Relaxed structures from a DFT study of these cases:
- an As dangling bond (backed by two Ga) with O in place of the As near the interface of Al2O3 on As-terminated GaAs(001)
- an As dangling bond (backed by two Ga) near the interface of Al2O3 on As-terminated GaAs(001)

They can include metastable forms and reference structures, such as a clean host or a free molecule. Learned potentials proposed many of the starting structures, and made any amorphous part.

A periodic cell (Al56As55Ga48H3O79), relaxed in r2SCAN:
241
Lattice="11.3358 0 0 0 11.3358 0 -0.0883 -0.3394 31.3893" pbc="T T T"
As 9.624 3.484 0.056
As 3.63 3.539 0.274
As 1.119 6.547 0.267
As 7.532 7.32 0.318
As 0.867 0.416 0.378
H 0.053 5.491 0.51
As 10.322 10.037 0.561
As 4.849 10.17 0.739
As 6.559 0.605 0.916
Ga 8.571 5.3 1.411
Ga 11.156 2.543 1.641
Ga 2.7 5.292 1.697
Ga 5.374 2.695 1.761
Ga 0.034 8.084 1.817
Ga 5.889 8.198 1.885
Ga 2.747 11.039 1.894
Ga 8.568 10.961 2.083
As 7.062 3.996 3.011
As 9.832 6.703 3.129
As 4.225 6.765 3.055
As 1.31 3.877 3.163
As 4.115 1.19 3.289
As 9.926 1.184 3.302
As 1.43 9.508 3.258
As 7.135 9.563 3.457
Ga 5.639 5.357 4.507
Ga 8.399 2.599 4.586
Ga 11.262 5.323 4.572
Ga 2.859 8.1 4.628
Ga -0.008 10.998 4.645
Ga 2.704 2.571 4.694
Ga 8.54 8.072 4.727
Ga 5.597 11.068 4.672
As 7.035 1.155 6.038
As 4.211 3.986 6.007
As 9.837 3.957 6.037
As 1.38 6.717 6.01
As 4.201 9.597 6.042
As 1.358 1.089 6.088
As 7.013 6.717 6.053
As 9.922 9.581 6.067
Ga 5.605 2.565 7.448
Ga 8.463 11.03 7.441
Ga 11.247 2.514 7.458
Ga 8.435 5.338 7.488
Ga 2.793 5.356 7.47
Ga 0.003 8.16 7.455
Ga 5.63 8.197 7.454
Ga 2.793 11.012 7.488
As 4.214 1.128 8.867
As 9.853 1.103 8.892
As 1.349 3.93 8.862
As 7.013 3.944 8.903
As 4.197 6.804 8.874
As 9.877 6.774 8.858
As 1.381 9.58 8.887
As 7.046 9.618 8.866
Ga 2.771 2.526 10.287
Ga 8.43 2.525 10.314
Ga 11.267 5.348 10.289
Ga 5.618 5.411 10.295
Ga 2.79 8.195 10.331
Ga 8.466 8.19 10.281
Ga 11.278 10.986 10.285
Ga 5.646 11.066 10.292
As 1.355 1.076 11.674
As 4.174 4.008 11.668
As 9.807 3.989 11.716
As 1.353 6.748 11.717
As 7.051 6.807 11.73
As 9.862 9.578 11.722
As 4.212 9.659 11.695
As 7.058 1.11 11.756
Ga 11.204 2.476 13.017
Ga 5.632 2.647 13.056
Ga 11.243 8.116 13.139
Ga 5.665 8.296 13.103
Ga 2.797 11.052 13.142
Ga 2.759 5.357 13.171
Ga 8.409 5.392 13.235
Ga 8.495 10.999 13.188
As 4.209 1.276 14.437
As 1.303 3.807 14.439
As 9.91 1.114 14.541
As 4.261 6.869 14.497
As 1.353 9.547 14.488
As 6.974 3.957 14.631
As 7.031 9.627 14.633
As 9.869 6.766 14.691
Ga 5.829 0.117 15.829
Ga 11.12 4.995 15.926
Ga 2.85 8.265 15.927
Ga 0.078 11.022 15.941
Ga 8.267 2.315 16.024
Ga 2.766 2.554 15.982
Ga 5.452 5.357 16.007
Ga 8.528 8.303 16.142
O 6.911 1.273 16.729
As 1.853 6.101 17.004
As 3.832 10.342 17.105
As 9.518 10.246 17.195
As 1.877 0.649 17.405
As 3.655 4.407 17.423
As 9.934 3.48 17.46
As 7.046 6.716 17.498
H 1.393 6.304 18.439
Al 8.669 5.194 18.578
Al 10.029 9.826 19.427
Al 4.295 10.25 19.462
O 9.755 6.078 19.662
Al 6.425 7.38 19.726
O 10.913 8.312 19.956
O 5.1 8.727 20.028
O 5.44 0.285 20.063
O 8.177 4.336 20.167
O 2.262 7.481 20.227
O 8.388 10.111 20.183
O 2.623 10.294 20.158
O 2.773 1.964 20.259
Al 1.514 0.55 20.365
O 5.497 3.23 20.402
Al 1.218 9.058 20.379
O 0.087 10.63 20.408
Al 7.264 0.058 20.542
O 8.218 1.552 20.507
O 5.151 6.247 20.458
Al 4.487 1.769 20.562
O 0.288 1.937 20.582
O 0.376 4.601 20.603
Al 3.967 7.545 20.704
Al 7.255 3.048 20.806
O 2.863 4.663 20.799
Al 1.566 5.89 20.753
O 7.778 7.701 20.811
Al 1.563 3.244 20.921
Al 9.903 4.722 20.891
Al 9.626 7.38 20.902
Al 4.613 4.681 21.12
Al 10.006 1.622 21.239
Al 7.909 9.152 21.927
O 9.694 3.217 22.028
O 9.765 6.013 22.154
O 9.65 8.861 22.167
O 1.1 9.038 22.157
O 1.797 0.593 22.26
O 4.445 1.643 22.331
O 7.231 10.846 22.253
O 3.785 7.688 22.443
Al 10.969 10.108 22.373
O 10.143 0.378 22.47
O 1.34 6.342 22.484
O 7.03 2.848 22.585
O 4.871 4.488 22.84
O 1.503 3.415 22.869
O 4.196 10.218 22.94
Al 3.421 0.35 23.006
Al 2.087 7.88 23.008
O 6.696 8.453 23.183
Al 4.956 8.768 23.277
Al 5.463 2.575 23.445
Al 8.594 3.017 23.404
Al 1.368 1.77 23.549
Al 1.326 5.032 23.678
Al 7.54 0.192 23.863
Al 9.554 5.9 23.878
O 11.256 10.334 24.172
O 8.671 1.521 24.26
O 8.511 4.471 24.349
O 6.03 0.927 24.399
Al 10.088 0.384 24.543
O 2.76 1.097 24.484
O 8.773 7.353 24.456
O -0.009 1.785 24.594
Al 4.61 5.026 24.576
O 11.118 5.341 24.631
O 2.773 5.582 24.571
O 8.707 10.378 24.606
O 2.078 8.455 24.665
Al 6.746 7.619 24.837
O 4.944 3.289 24.942
O 4.939 8.206 24.95
O 6.299 5.889 25.014
Al 9.136 8.834 25.359
Al 0.8 9.496 25.389
Al 7.52 4.849 25.825
Al 3.497 8.977 25.811
O 4.261 10.569 25.949
Al 5.61 0.346 26.021
Al 2.864 0.523 26.18
O 7.583 8.476 26.27
O 10.752 8.722 26.282
Al 0.004 1.976 26.376
Al 2.744 6.013 26.366
O 1.925 10.321 26.394
O 10.338 0.499 26.498
O 4.16 5.02 26.476
Al 10.838 5.1 26.468
O 9.001 5.594 26.596
Al 4.735 3.365 26.723
O 4.46 1.494 26.842
O 1.724 1.853 26.817
O 7.004 0.03 26.925
O 10.631 3.449 26.946
O 6.566 3.8 26.951
O 1.149 5.597 26.952
O 3.178 7.659 26.966
Al 7.721 8.382 28.001
Al 11.133 8.672 28.106
Al 10.348 0.306 28.272
O 3.772 3.139 28.422
Al 8.845 5.634 28.377
O 7.437 6.716 28.498
Al 6.955 0.115 28.646
Al 1.733 2.347 28.567
O 9.42 8.594 28.612
O 11.214 1.764 28.731
Al 6.825 3.55 28.729
O 10.56 5.499 28.659
O 1.053 7.605 28.675
O 0.208 10.329 28.662
Al 4.451 1.381 28.752
Al 2.972 7.692 28.761
O 8.498 3.996 28.862
Al 1.057 5.726 28.897
O 5.149 -0.259 28.982
O 6.247 1.909 28.984
O 8.817 0.004 29.105
O 2.67 0.877 29.074
Al 10.552 3.525 29.081
O 1.075 3.886 29.142
O 2.922 5.883 29.071
O 7.123 9.525 29.225
O 4.854 7.779 29.29
O 5.678 4.843 29.389
O 2.948 9.414 29.376
Al 3.917 4.478 29.632
Al 1.758 10.733 29.568
Al 6.115 6.554 29.747
Al 4.76 9.535 29.744
Al 8.816 9.721 29.958
H 6.851 0.424 30.847

A periodic cell (Al56As55Ga48H3O79, charge +1, net moment 1 μB), relaxed in r2SCAN:
241
Lattice="11.3358 0 0 0 11.3358 0 -0.0883 -0.3394 31.3893" pbc="T T T"
As 9.621 3.466 0.059
As 3.627 3.517 0.283
As 1.112 6.526 0.277
As 7.537 7.313 0.319
As 0.869 0.413 0.389
H 0.047 5.474 0.534
As 10.331 10.031 0.566
As 4.854 10.162 0.748
As 6.567 0.594 0.921
Ga 8.58 5.291 1.408
Ga 11.163 2.534 1.64
Ga 2.707 5.28 1.699
Ga 5.385 2.684 1.762
Ga 0.043 8.077 1.82
Ga 5.899 8.19 1.889
Ga 2.758 11.033 1.896
Ga 8.579 10.953 2.087
As 7.074 3.986 3.009
As 9.844 6.692 3.128
As 4.237 6.752 3.054
As 1.319 3.866 3.165
As 4.129 1.18 3.292
As 9.939 1.174 3.305
As 1.445 9.498 3.257
As 7.148 9.553 3.459
Ga 5.654 5.345 4.501
Ga 8.413 2.59 4.582
Ga 11.275 5.313 4.568
Ga 2.874 8.088 4.623
Ga 0.009 10.986 4.639
Ga 2.718 2.561 4.69
Ga 8.555 8.059 4.723
Ga 5.612 11.058 4.669
As 7.056 1.14 6.036
As 9.854 3.944 6.034
As 4.23 3.972 6.003
As 1.398 6.704 6.006
As 7.031 6.701 6.049
As 4.22 9.583 6.038
As 1.378 1.074 6.085
As 9.946 9.562 6.061
Ga 11.268 2.501 7.445
Ga 5.626 2.55 7.437
Ga 0.026 8.143 7.45
Ga 5.651 8.181 7.442
Ga 8.49 11.011 7.423
Ga 2.814 5.342 7.458
Ga 8.455 5.324 7.479
Ga 2.815 10.997 7.478
As 4.239 1.112 8.861
As 9.882 1.081 8.878
As 1.373 3.913 8.852
As 7.036 3.925 8.896
As 4.221 6.787 8.865
As 9.901 6.752 8.855
As 1.408 9.564 8.883
As 7.078 9.598 8.851
Ga 2.797 2.513 10.272
Ga 8.458 2.496 10.287
Ga 11.292 5.323 10.278
Ga 5.638 5.391 10.279
Ga 2.821 8.178 10.317
Ga 8.489 8.166 10.265
Ga -0.026 10.973 10.271
Ga 5.686 11.048 10.263
As 1.396 1.055 11.668
As 7.087 1.094 11.744
As 9.839 3.94 11.705
As 4.199 3.99 11.662
As 1.38 6.73 11.703
As 7.082 6.772 11.72
As 4.272 9.633 11.673
As 9.888 9.562 11.704
Ga 11.251 2.45 13.017
Ga 5.665 2.631 13.04
Ga 11.267 8.102 13.109
Ga 5.699 8.256 13.09
Ga 2.881 11.046 13.099
Ga 2.783 5.344 13.155
Ga 8.432 5.33 13.2
Ga 8.523 10.975 13.16
As 4.261 1.27 14.441
As 1.327 3.8 14.438
As 1.433 9.534 14.409
As 9.898 1.106 14.544
As 4.282 6.854 14.489
As 6.986 3.936 14.639
As 9.893 6.705 14.634
As 7.048 9.633 14.621
Ga 0.226 11.113 15.791
Ga 5.855 0.101 15.859
Ga 11.14 4.978 15.93
Ga 2.878 8.263 15.913
Ga 8.283 2.323 16.05
Ga 2.805 2.562 15.964
Ga 5.452 5.342 16.006
Ga 8.453 8.163 16.028
O 7.048 1.144 16.764
As 1.865 6.108 16.995
As 10.081 9.67 17.041
As 3.853 10.337 17.112
As 1.916 0.664 17.381
As 3.659 4.409 17.43
As 9.939 3.492 17.484
As 7.02 6.714 17.52
H 1.417 6.332 18.428
Al 8.655 5.206 18.594
Al 10.075 9.882 19.4
Al 4.293 10.284 19.481
O 9.712 6.128 19.674
Al 6.398 7.437 19.748
O 8.45 10.284 19.864
O 10.908 8.351 19.965
O 5.073 8.751 20.039
O 5.441 0.312 20.063
O 8.161 4.362 20.18
O 2.244 7.508 20.241
O 2.624 10.331 20.169
O 2.759 1.988 20.266
Al 1.511 0.583 20.406
O 5.479 3.261 20.417
Al 1.219 9.092 20.39
O 0.106 10.668 20.372
Al 7.301 0.058 20.487
O 8.202 1.593 20.547
O 5.142 6.281 20.486
Al 4.479 1.79 20.572
O 0.276 1.967 20.594
O 0.349 4.639 20.612
Al 3.945 7.573 20.732
Al 7.235 3.077 20.83
O 2.843 4.694 20.81
Al 1.545 5.92 20.776
O 7.743 7.822 20.832
Al 1.541 3.277 20.936
Al 9.877 4.772 20.917
Al 9.603 7.444 20.896
Al 4.593 4.709 21.142
Al 9.988 1.665 21.255
O 9.681 3.261 22.05
O 9.618 8.918 22.143
Al 7.858 9.071 22.14
O 9.723 6.073 22.164
O 1.075 9.071 22.165
O 7.279 10.791 22.194
O 1.782 0.611 22.279
O 4.427 1.663 22.338
Al 10.95 10.139 22.393
O 10.143 0.406 22.466
O 1.303 6.363 22.502
O 3.74 7.706 22.47
O 7.01 2.879 22.605
O 1.48 3.435 22.88
O 4.845 4.507 22.86
O 4.197 10.241 22.936
Al 3.411 0.369 23.022
Al 2.039 7.899 23.032
O 6.624 8.435 23.283
Al 4.883 8.774 23.342
Al 8.576 3.043 23.423
Al 5.442 2.596 23.453
Al 1.349 1.79 23.572
Al 1.298 5.05 23.699
Al 7.527 0.201 23.82
Al 9.529 5.929 23.896
O 8.651 1.526 24.244
O 11.222 10.346 24.19
O 6.018 0.917 24.377
O 8.483 4.498 24.364
O 2.746 1.112 24.495
O 8.764 7.393 24.459
Al 10.066 0.4 24.567
O -0.028 1.795 24.616
Al 4.575 5.028 24.603
O 11.089 5.356 24.643
O 2.745 5.596 24.588
O 8.665 10.371 24.582
O 2.029 8.47 24.686
Al 6.654 7.628 24.938
O 4.926 3.292 24.956
O 4.865 8.206 25.009
O 6.264 5.895 25.058
Al 9.098 8.85 25.396
Al 0.757 9.512 25.418
Al 7.497 4.855 25.851
Al 3.427 9.007 25.867
O 4.243 10.583 25.944
Al 5.602 0.351 26.016
Al 2.855 0.539 26.192
O 7.548 8.482 26.309
O 10.714 8.743 26.314
Al -0.017 1.978 26.407
Al 2.714 6.019 26.39
O 1.918 10.322 26.406
O 10.311 0.493 26.501
O 4.126 5.017 26.49
Al 10.81 5.108 26.486
O 8.976 5.609 26.615
Al 4.715 3.366 26.74
O 4.452 1.498 26.848
O 1.711 1.86 26.82
O 6.99 0.033 26.929
O 10.598 3.455 26.951
O 6.543 3.8 26.967
O 1.119 5.602 26.969
O 3.133 7.665 26.998
Al 7.696 8.373 28.042
Al 11.105 8.664 28.141
Al 10.326 0.296 28.28
O 3.744 3.132 28.432
Al 8.823 5.631 28.4
O 7.406 6.704 28.512
Al 1.731 2.35 28.572
O 9.393 8.584 28.642
Al 6.936 0.112 28.652
O 11.197 1.759 28.707
Al 6.805 3.545 28.746
O 10.538 5.494 28.675
O 1.027 7.599 28.708
O 0.191 10.325 28.671
Al 4.435 1.374 28.763
Al 2.948 7.685 28.793
O 8.477 3.991 28.874
Al 1.033 5.72 28.919
O 5.13 -0.267 28.983
O 6.227 1.903 28.995
O 8.798 -0.005 29.113
O 2.654 0.87 29.071
Al 10.532 3.518 29.085
O 1.054 3.878 29.148
O 2.9 5.874 29.087
O 4.834 7.769 29.308
O 7.097 9.525 29.252
O 5.654 4.833 29.404
O 2.933 9.41 29.393
Al 3.895 4.468 29.648
Al 1.743 10.73 29.578
Al 6.092 6.542 29.768
Al 4.751 9.529 29.754
Al 8.793 9.72 29.987
H 6.848 0.417 30.85

A periodic cell (Al56As55Ga48H3O79, charge +2), relaxed in r2SCAN:
241
Lattice="11.3358 0 0 0 11.3358 0 -0.0883 -0.3394 31.3893" pbc="T T T"
As 9.619 3.471 0.051
As 3.622 3.518 0.281
As 1.106 6.529 0.269
As 7.54 7.319 0.319
As 0.866 0.412 0.382
H 0.041 5.476 0.528
As 10.325 10.033 0.565
As 4.85 10.167 0.743
As 6.561 0.599 0.919
Ga 8.575 5.293 1.395
Ga 11.161 2.531 1.622
Ga 2.698 5.282 1.686
Ga 5.377 2.685 1.753
Ga 0.033 8.08 1.807
Ga 5.893 8.194 1.876
Ga 2.75 11.034 1.886
Ga 8.57 10.955 2.077
As 7.065 3.99 2.997
As 4.227 6.757 3.039
As 9.833 6.696 3.12
As 1.309 3.868 3.151
As 1.432 9.5 3.247
As 4.117 1.182 3.284
As 9.931 1.179 3.289
As 7.136 9.557 3.449
Ga 5.641 5.35 4.478
Ga 11.264 5.315 4.545
Ga 8.403 2.592 4.555
Ga 2.861 8.089 4.601
Ga -0.007 10.989 4.619
Ga 5.596 11.058 4.649
Ga 2.704 2.565 4.671
Ga 8.541 8.064 4.705
As 7.046 1.141 6.01
As 4.216 3.979 5.985
As 9.836 3.951 6.012
As 1.384 6.708 5.988
As 7.013 6.709 6.032
As 4.202 9.585 6.022
As 9.925 9.572 6.047
As 1.358 1.081 6.066
Ga 11.243 2.507 7.411
Ga 5.622 2.554 7.393
Ga 2.797 5.348 7.432
Ga 8.441 5.335 7.448
Ga 0.007 8.15 7.415
Ga 5.63 8.185 7.417
Ga 2.792 11.001 7.445
Ga 8.463 11.015 7.406
As 4.235 1.114 8.812
As 1.341 3.924 8.822
As 9.882 6.767 8.83
As 7.05 9.594 8.844
As 9.851 1.099 8.859
As 7.024 3.933 8.863
As 4.201 6.795 8.85
As 1.378 9.572 8.855
Ga 2.791 2.516 10.185
Ga 11.273 5.347 10.243
Ga 5.628 5.389 10.235
Ga 8.471 8.168 10.248
Ga 5.645 11.047 10.231
Ga 11.262 10.973 10.226
Ga 8.444 2.53 10.265
Ga 2.784 8.185 10.28
As 1.394 1.06 11.571
As 4.155 4.005 11.599
As 7.054 1.113 11.701
As 9.827 3.977 11.698
As 7.077 6.739 11.713
As 1.347 6.751 11.683
As 4.219 9.643 11.654
As 9.84 9.587 11.697
Ga -0.012 2.503 12.901
Ga 5.587 2.609 12.94
Ga 5.669 8.24 13.006
Ga 2.777 5.37 13.105
Ga 11.222 8.115 13.082
Ga 2.761 11.021 13.062
Ga 8.46 11.033 13.132
Ga 8.454 5.355 13.252
As 10.113 1.02 14.382
As 4.139 1.313 14.38
As 1.346 3.835 14.391
As 1.344 9.521 14.446
As 4.261 6.885 14.456
As 6.754 4.014 14.589
As 7.057 9.566 14.566
As 9.865 6.81 14.693
Ga 5.334 10.954 15.499
O 7.312 2.753 15.738
Ga 11.252 5.131 15.857
Ga 2.807 8.225 15.867
Ga 0.118 10.969 15.935
Ga 9.084 2.433 15.987
Ga 2.732 2.581 15.996
Ga 5.387 5.45 16.065
Ga 8.528 8.323 16.204
As 1.896 6.16 16.987
As 3.692 10.267 17.169
As 9.479 10.353 17.192
As 1.852 0.667 17.392
As 3.627 4.435 17.461
As 7.072 6.697 17.525
As 10.321 3.653 17.57
H 1.365 6.437 18.371
Al 8.721 5.188 18.599
Al 10.004 9.869 19.454
Al 4.293 10.26 19.531
O 9.759 6.086 19.701
Al 6.411 7.376 19.763
O 10.877 8.341 19.928
O 5.077 8.716 20.017
O 5.435 0.296 20.074
O 8.218 4.29 20.131
O 2.232 7.464 20.233
O 8.361 10.122 20.172
O 2.605 10.297 20.156
O 2.763 1.954 20.277
O 5.501 3.237 20.42
Al 1.187 9.058 20.39
O 0.086 10.644 20.405
Al 1.503 0.55 20.45
O 8.213 1.551 20.528
O 5.136 6.247 20.472
Al 7.262 0.059 20.606
Al 4.479 1.783 20.604
O 0.279 1.941 20.615
O 0.374 4.605 20.636
Al 3.94 7.542 20.72
Al 7.262 3.053 20.841
O 2.863 4.657 20.83
Al 1.567 5.882 20.823
O 7.767 7.708 20.829
Al 9.908 4.733 20.946
Al 9.618 7.397 20.927
Al 1.557 3.243 20.97
Al 4.612 4.685 21.164
Al 10.001 1.627 21.288
Al 7.889 9.134 21.984
O 9.68 3.225 22.06
O 9.749 6.027 22.186
O 9.639 8.867 22.169
O 1.075 9.03 22.164
O 1.8 0.594 22.301
O 7.238 10.837 22.294
O 4.439 1.66 22.361
Al 10.953 10.102 22.426
O 10.138 0.369 22.488
O 1.327 6.342 22.531
O 3.759 7.698 22.453
O 7.031 2.855 22.61
O 1.497 3.416 22.903
O 4.88 4.5 22.872
O 4.222 10.232 22.866
Al 3.435 0.353 23.048
Al 2.068 7.886 23.043
O 6.672 8.442 23.201
Al 4.934 8.776 23.298
Al 5.466 2.579 23.482
Al 8.589 3.019 23.45
Al 1.369 1.771 23.602
Al 1.317 5.033 23.736
Al 7.54 0.187 23.912
Al 9.543 5.907 23.921
O 11.256 10.336 24.207
O 8.671 1.516 24.288
O 6.024 0.931 24.416
O 8.495 4.479 24.375
O 2.765 1.093 24.515
O 8.761 7.368 24.47
Al 10.086 0.381 24.606
O -0.015 1.784 24.635
Al 4.606 5.031 24.616
O 2.773 5.59 24.602
O 8.708 10.369 24.632
O 11.105 5.344 24.667
O 2.071 8.48 24.686
Al 6.724 7.623 24.868
O 4.931 3.29 24.969
O 6.287 5.895 25.043
O 4.918 8.216 24.965
Al 9.124 8.829 25.404
Al 0.791 9.502 25.436
Al 3.483 8.985 25.849
Al 7.506 4.856 25.858
O 4.256 10.576 25.937
Al 5.603 0.351 26.044
Al 2.863 0.529 26.216
O 7.562 8.478 26.295
O 10.743 8.719 26.314
Al -0.004 1.975 26.429
Al 2.744 6.011 26.405
O 1.93 10.321 26.435
O 10.332 0.487 26.522
O 4.161 5.021 26.506
Al 10.827 5.111 26.517
O 8.986 5.607 26.613
O 1.725 1.863 26.832
Al 4.728 3.364 26.752
O 7.006 0.031 26.932
O 4.456 1.492 26.866
O 10.608 3.452 26.973
O 6.558 3.796 26.973
O 1.15 5.59 26.975
O 3.171 7.66 26.992
Al 7.7 8.375 28.025
Al 11.119 8.656 28.142
Al 10.34 0.29 28.298
O 3.756 3.134 28.442
Al 8.834 5.64 28.396
O 7.417 6.708 28.51
Al 1.746 2.353 28.585
O 10.556 5.508 28.647
O 9.402 8.582 28.634
Al 6.951 0.114 28.656
O 11.213 1.755 28.719
O 1.05 7.599 28.703
O 0.2 10.316 28.684
Al 4.448 1.377 28.777
Al 6.823 3.546 28.752
Al 2.967 7.688 28.789
O 8.494 4 28.878
Al 1.053 5.721 28.921
O 5.145 -0.264 28.983
O 6.242 1.905 29.003
O 8.807 -0.007 29.124
O 2.667 0.871 29.083
Al 10.541 3.516 29.073
O 2.919 5.877 29.09
O 1.061 3.881 29.158
O 7.104 9.52 29.246
O 4.848 7.77 29.308
O 5.671 4.832 29.413
O 2.95 9.411 29.392
Al 1.757 10.726 29.573
Al 3.912 4.473 29.652
Al 4.768 9.529 29.748
Al 6.105 6.544 29.762
Al 8.798 9.71 29.98
H 6.847 0.427 30.852

A periodic cell (Al56As55Ga48H3O79), relaxed in r2SCAN:
241
Lattice="11.3358 0 0 0 11.3358 0 -0.0883 -0.3394 31.3893" pbc="T T T"
As 9.574 3.454 0.19
As 3.627 3.55 0.284
As 1.142 6.569 0.299
As 7.521 7.321 0.339
As 0.858 0.42 0.394
H 0.073 5.515 0.534
As 10.311 10.042 0.567
As 4.842 10.172 0.743
As 6.553 0.609 0.925
Ga 8.546 5.325 1.476
Ga 11.167 2.53 1.717
Ga 2.708 5.298 1.719
Ga 5.368 2.702 1.77
Ga 0.032 8.094 1.838
Ga 5.88 8.202 1.899
Ga 2.743 11.042 1.905
Ga 8.561 10.962 2.093
As 7.047 3.994 3.045
As 4.225 6.768 3.081
As 1.321 3.885 3.194
As 9.833 6.717 3.16
As 4.113 1.192 3.3
As 9.917 1.166 3.341
As 1.427 9.515 3.277
As 7.128 9.566 3.47
Ga 5.63 5.358 4.536
Ga 8.393 2.597 4.611
Ga 11.259 5.325 4.596
Ga 2.853 8.102 4.645
Ga 2.707 2.566 4.716
Ga 8.531 8.079 4.749
Ga -0.011 10.989 4.676
Ga 5.592 11.069 4.684
As 4.207 3.983 6.031
As 1.377 6.718 6.03
As 1.357 1.087 6.108
As 7.028 1.152 6.059
As 9.834 3.956 6.055
As 7.01 6.717 6.073
As 4.198 9.598 6.057
As 9.916 9.577 6.093
Ga 11.244 2.513 7.475
Ga 5.601 2.562 7.467
Ga 8.432 5.337 7.504
Ga 2.788 5.354 7.488
Ga -0.003 8.155 7.475
Ga 5.625 8.197 7.469
Ga 2.791 11.009 7.505
Ga 8.458 11.029 7.46
As 4.21 1.125 8.884
As 9.851 1.101 8.907
As 1.345 3.927 8.878
As 7.011 3.942 8.917
As 4.194 6.803 8.888
As 9.872 6.769 8.875
As 1.378 9.577 8.901
As 7.041 9.615 8.882
Ga 2.767 2.521 10.301
Ga 8.427 2.521 10.326
Ga 11.263 5.344 10.302
Ga 5.615 5.408 10.307
Ga 2.786 8.191 10.343
Ga 8.461 8.185 10.294
Ga 11.275 10.982 10.297
Ga 5.642 11.062 10.305
As 1.352 1.07 11.685
As 4.171 4.004 11.677
As 9.803 3.986 11.727
As 1.35 6.744 11.726
As 7.046 6.801 11.744
As 9.86 9.571 11.731
As 4.207 9.654 11.706
As 7.056 1.106 11.765
Ga 11.2 2.472 13.023
Ga 5.63 2.643 13.062
Ga 11.241 8.108 13.148
Ga 5.658 8.291 13.113
Ga 2.755 5.352 13.178
Ga 8.407 5.386 13.246
Ga 2.793 11.045 13.152
Ga 8.491 10.992 13.193
As 4.208 1.27 14.439
As 1.302 3.8 14.444
As 9.907 1.107 14.543
As 4.253 6.861 14.506
As 1.35 9.538 14.496
As 6.972 3.949 14.636
As 7.029 9.62 14.637
As 9.87 6.757 14.699
Ga 5.829 0.111 15.829
Ga 11.119 4.982 15.931
Ga 2.847 8.259 15.939
Ga 0.074 11.016 15.942
Ga 8.265 2.303 16.026
Ga 2.765 2.545 15.984
Ga 5.448 5.347 16.008
Ga 8.527 8.295 16.143
O 6.907 1.266 16.733
As 1.852 6.083 17.017
As 3.831 10.339 17.1
As 9.506 10.247 17.188
As 1.874 0.642 17.404
As 3.657 4.391 17.426
As 9.934 3.463 17.461
As 7.043 6.706 17.488
H 1.374 6.256 18.455
Al 8.666 5.183 18.562
Al 10.034 9.829 19.414
Al 4.305 10.251 19.453
O 9.761 6.072 19.631
Al 6.426 7.376 19.712
O 10.919 8.309 19.931
O 5.111 8.727 20.013
O 5.446 0.286 20.057
O 2.634 10.288 20.143
O 2.783 1.962 20.244
O 8.183 4.334 20.157
O 2.277 7.485 20.198
O 8.396 10.113 20.176
Al 1.528 0.542 20.354
O 5.506 3.234 20.404
Al 1.228 9.053 20.354
O 0.099 10.623 20.389
Al 7.269 0.056 20.539
O 8.22 1.552 20.514
O 5.156 6.246 20.451
Al 4.497 1.772 20.556
O 0.299 1.927 20.588
O 0.384 4.596 20.581
Al 1.578 5.889 20.708
Al 3.975 7.549 20.691
Al 7.262 3.051 20.811
O 2.873 4.659 20.775
O 7.78 7.699 20.791
Al 1.573 3.242 20.9
Al 9.911 4.716 20.866
Al 9.627 7.376 20.867
Al 4.617 4.684 21.121
Al 10.011 1.616 21.24
Al 7.912 9.142 21.918
O 9.702 3.217 22.022
O 9.761 6.014 22.117
O 9.652 8.842 22.144
O 1.107 9.028 22.132
O 1.834 0.575 22.24
O 7.229 10.835 22.246
O 4.46 1.65 22.326
Al 10.97 10.081 22.35
O 10.139 0.347 22.447
O 1.365 6.338 22.442
O 3.793 7.688 22.429
O 7.037 2.872 22.592
O 1.525 3.411 22.844
O 4.865 4.498 22.845
O 4.226 10.214 22.93
Al 3.453 0.345 23.002
Al 2.094 7.876 22.987
O 6.705 8.437 23.18
Al 4.967 8.755 23.273
Al 5.47 2.588 23.446
Al 8.607 3.025 23.408
Al 1.401 1.759 23.508
Al 1.348 5.035 23.634
Al 9.557 5.918 23.836
Al 7.534 0.188 23.856
O 8.679 1.512 24.234
O 11.239 10.287 24.151
O 6.029 0.93 24.392
O 8.538 4.486 24.355
Al 10.087 0.355 24.496
O 2.778 1.097 24.473
O 0.011 1.719 24.516
O 8.781 7.353 24.456
Al 4.615 5.032 24.589
O 11.137 5.383 24.557
O 2.763 5.577 24.574
O 2.081 8.446 24.646
O 8.697 10.369 24.596
Al 6.753 7.616 24.842
O 4.941 8.193 24.946
O 4.964 3.297 24.95
O 6.319 5.886 25.031
Al 9.141 8.835 25.363
Al 0.798 9.479 25.375
Al 7.555 4.86 25.844
Al 3.492 8.969 25.803
O 4.26 10.56 25.936
Al 5.602 0.346 26.013
Al 2.861 0.514 26.17
Al 0.008 1.963 26.276
Al 10.851 5.067 26.347
O 7.592 8.465 26.279
O 10.753 8.726 26.286
Al 2.718 6.003 26.375
O 1.925 10.308 26.376
O 10.347 0.497 26.478
O 4.15 5.023 26.474
O 9.053 5.598 26.632
Al 4.748 3.372 26.732
O 10.641 3.435 26.723
O 4.448 1.49 26.833
O 1.695 1.818 26.82
O 6.994 0.028 26.917
O 6.585 3.816 26.964
O 1.103 5.604 26.963
O 3.156 7.655 26.962
Al 7.736 8.364 28.012
Al 11.135 8.7 28.107
Al 10.329 0.352 28.256
O 3.808 3.149 28.413
Al 8.877 5.594 28.413
O 7.465 6.697 28.52
Al 6.941 0.116 28.637
Al 1.645 2.325 28.565
O 9.428 8.609 28.618
Al 4.434 1.389 28.745
Al 6.825 3.546 28.744
O 1.033 7.607 28.682
O 0.2 10.367 28.659
O 11.143 1.827 28.773
Al 2.956 7.69 28.759
O 8.5 3.965 28.914
O 10.549 5.439 28.86
Al 1.034 5.718 28.904
O 5.132 -0.258 28.981
O 6.24 1.903 28.982
O 8.805 0.021 29.094
O 2.643 0.896 29.082
O 2.904 5.879 29.055
O 1.086 3.876 29.202
O 7.124 9.523 29.222
O 4.849 7.775 29.29
Al 10.548 3.553 29.365
O 5.676 4.845 29.401
O 2.935 9.415 29.378
Al 3.91 4.478 29.626
Al 1.749 10.741 29.578
Al 4.751 9.534 29.742
Al 6.121 6.552 29.753
Al 8.818 9.744 29.948
H 6.846 0.425 30.857
